According to HSE06 at r²SCAN's lattice, B_Al-Si_Al in wurtzite aluminum nitride in P63mc, no. 186 (defect charge +1, C1 point symmetry) has a mean distance from B to 3 N neighbours (for the defect's B) of 1.550 Å and a mean distance from Si to 2 N neighbours (for the defect's Si) of 1.751 Å.